Calculated properties

Within r²SCAN + SOC, Rb5CuO2Te (P4/mmm) is found to have a valence-band spin splitting Δ_v of 0.00 meV, a spin-splitting coefficient α_VB of 0.00 eV Å, a spin splitting of the conduction band of 0.00 meV and a linear spin-splitting coefficient of the conduction band of 0.00 eV Å. KBa2TcO6 (P21/c) was studied in r²SCAN + SOC, where its valence-band spin splitting Δ_v equals 0.00 meV, its spin-splitting coefficient α_VB equals 0.00 eV Å, its spin splitting of the conduction band equals 0.00 meV and its linear spin-splitting coefficient of the conduction band equals 0.00 eV Å. Within r²SCAN + SOC, C12H8N4O9 (P-1) is found to have a valence-band spin splitting Δ_v of 0.00 meV, a spin-splitting coefficient α_VB of 0.00 eV Å, a spin splitting of the conduction band of 0.00 meV and a linear spin-splitting coefficient of the conduction band of 0.00 eV Å. Within r²SCAN + SOC, C18H17Cl2NO5 (P1) is found to have a valence-band spin splitting Δ_v of 0.00 meV and a spin splitting of the conduction band of 0.00 meV. Within r²SCAN + SOC, RbLiTeI6 (P312) is found to have a valence-band spin splitting Δ_v of 130 meV and a spin splitting of the conduction band of 290 meV. Within r²SCAN + SOC, C8H18N12 (P-1) is found to have a valence-band spin splitting Δ_v of 0.00 meV, a spin-splitting coefficient α_VB of 0.00 eV Å, a spin splitting of the conduction band of 0.00 meV and a linear spin-splitting coefficient of the conduction band of 0.00 eV Å. Within r²SCAN + SOC, CuIrS2 (P21/m) is found to have a valence-band spin splitting Δ_v of 0.00 meV, a spin-splitting coefficient α_VB of 0.00 eV Å, a spin splitting of the conduction band of 0.00 meV and a linear spin-splitting coefficient of the conduction band of 0.00 eV Å. Within r²SCAN + SOC, CaP7 (P21/c) is found to have a valence-band spin splitting Δ_v of 0.00 meV, a spin-splitting coefficient α_VB of 0.00 eV Å, a spin splitting of the conduction band of 0.00 meV and a linear spin-splitting coefficient of the conduction band of 0.00 eV Å. Within r²SCAN + SOC, Cs2ZrI2Br4 (I4/mmm) is found to have a valence-band spin splitting Δ_v of 0.00 meV, a spin-splitting coefficient α_VB of 0.00 eV Å, a spin splitting of the conduction band of 0.00 meV and a linear spin-splitting coefficient of the conduction band of 0.00 eV Å. Within r²SCAN + SOC, Li4CrO5 (C2/c) is found to have a valence-band spin splitting Δ_v of 0.00 meV, a spin-splitting coefficient α_VB of 0.00 eV Å, a spin splitting of the conduction band of 0.00 meV and a linear spin-splitting coefficient of the conduction band of 0.00 eV Å. BTO (C2/c) was studied in r²SCAN + SOC, where its valence-band spin splitting Δ_v equals 0.00 meV, its spin-splitting coefficient α_VB equals 0.00 eV Å, its spin splitting of the conduction band equals 0.00 meV and its linear spin-splitting coefficient of the conduction band equals 0.00 eV Å. CdInAlCl6 (P312) was studied in r²SCAN + SOC, where its valence-band spin splitting Δ_v equals 5 meV, its spin splitting of the conduction band equals 0.00 meV and its linear spin-splitting coefficient of the conduction band equals 0.07 eV Å. Within r²SCAN + SOC, ordered Sr0.8Ca0.2H2 (R-3m) is found to have a valence-band spin splitting Δ_v of 0.00 meV, a spin-splitting coefficient α_VB of 0.00 eV Å, a spin splitting of the conduction band of 0.00 meV and a linear spin-splitting coefficient of the conduction band of 0.00 eV Å. AuSc3O6 (P-1) was studied in r²SCAN + SOC, where its valence-band spin splitting Δ_v equals 0.00 meV, its spin-splitting coefficient α_VB equals 0.00 eV Å, its spin splitting of the conduction band equals 0.00 meV and its linear spin-splitting coefficient of the conduction band equals 0.00 eV Å. C8H13NO3S (P21) was studied in r²SCAN + SOC, where its valence-band spin splitting Δ_v equals 0.00 meV and its spin splitting of the conduction band equals 0.00 meV. C20H14Br2O2 (P-1) was studied in r²SCAN + SOC, where its valence-band spin splitting Δ_v equals 0.00 meV, its spin-splitting coefficient α_VB equals 0.00 eV Å, its spin splitting of the conduction band equals 0.00 meV and its linear spin-splitting coefficient of the conduction band equals 0.00 eV Å. Within r²SCAN + SOC, Na3Cd2Cl7 (Cmc21) is found to have a valence-band spin splitting Δ_v of 2 meV and a spin splitting of the conduction band of 0.00 meV. Within r²SCAN + SOC, KTl2AgF8 (Pmmm) is found to have a valence-band spin splitting Δ_v of 0.00 meV, a spin-splitting coefficient α_VB of 0.00 eV Å, a spin splitting of the conduction band of 0.00 meV and a linear spin-splitting coefficient of the conduction band of 0.00 eV Å. Within r²SCAN + SOC, CaHg(SO4)2 (P-3m1) is found to have a valence-band spin splitting Δ_v of 0.00 meV, a spin-splitting coefficient α_VB of 0.00 eV Å, a spin splitting of the conduction band of 0.00 meV and a linear spin-splitting coefficient of the conduction band of 0.00 eV Å. Within r²SCAN + SOC, LiAgSe (Pmn21) is found to have a valence-band spin splitting Δ_v of 0.00 meV, a spin-splitting coefficient α_VB of 0.16 eV Å, a spin splitting of the conduction band of 0.00 meV and a linear spin-splitting coefficient of the conduction band of 0.05 eV Å. Within r²SCAN + SOC, AgIrBr4 (C2/m) is found to have a valence-band spin splitting Δ_v of 0.00 meV, a spin-splitting coefficient α_VB of 0.00 eV Å, a spin splitting of the conduction band of 0.00 meV and a linear spin-splitting coefficient of the conduction band of 0.00 eV Å. Sr2BiH (P4/nmm) was studied in r²SCAN + SOC, where its valence-band spin splitting Δ_v equals 0.00 meV, its spin-splitting coefficient α_VB equals 0.00 eV Å, its spin splitting of the conduction band equals 0.00 meV and its linear spin-splitting coefficient of the conduction band equals 0.00 eV Å. Within r²SCAN + SOC, CsLiSnO3 (P21/m) is found to have a valence-band spin splitting Δ_v of 0.00 meV, a spin-splitting coefficient α_VB of 0.00 eV Å, a spin splitting of the conduction band of 0.00 meV and a linear spin-splitting coefficient of the conduction band of 0.00 eV Å. Within r²SCAN + SOC, SrGe2S5 (Fd-3m) is found to have a valence-band spin splitting Δ_v of 0.00 meV, a spin-splitting coefficient α_VB of 0.00 eV Å, a spin splitting of the conduction band of 0.00 meV and a linear spin-splitting coefficient of the conduction band of 0.00 eV Å.